{"compound": "gas-phase conversion of SiH2INH2 to SiH2(NH2)2 via protonolysis by NH3 with release of HI", "method": "r²SCAN-D4//ωB97X-D3(BJ)", "remark": "the same calculation in ωB97M-V missed its lab check on activation energies; a lower saddle may exist", "H(TS) − ΣH(isolated starting reactants) at 298 K for step 1 of 2 on the singlet path [kJ mol⁻¹]": 31.8}
{"compound": "the gas-phase addition WO2Cl2 + HCOOH → WO(HCOO)(OH)Cl2", "method": "CCSD(T)//ωB97X-D3(BJ)", "remark": "not checked against measurements; part of the path wasn't followed, so the barrier may be higher; its basis overbinds saddles with such heavy atoms, so the barrier is probably too low", "H(TS) − ΣH(isolated starting reactants) at 298 K for step 2 of 2 on the singlet path [kJ mol⁻¹]": -23.8}
{"compound": "the gas-phase silylation Pt(acac)2 + SiHCl3 → Pt(SiCl3)(acac) + Hacac", "system": "Hacac: acetylacetone (enol), acac: acetylacetonate", "method": "PW6B95-D3(BJ)//ωB97X-D3(BJ)", "remark": "not checked against measurements", "H(TS) − ΣH(isolated starting reactants) at 298 K for step 2 of 2 on the singlet path [kJ mol⁻¹]": 41.9}